Computed values

Task: estimate the PBEsol on r2SCAN+rVV10 geometries result for (Al, V) co-doped rutile TiO$_2$ with 1 Al and 1 V on Ti sites in 8 formula units (lowest arrangement found, stress-free, space group P1, the ideal rutile cell's axes a ≤ b) (remark: not checked against measurements).
Answer: mean Born effective charge of Al along a 3.51 e, mean Born effective charge of Al along b 3.28 e, mean Born effective charge of Al along c 4.32 e, mean Born effective charge of O along a -2.68 e, mean Born effective charge of O along b -2.71 e and mean Born effective charge of O along c -3.25 e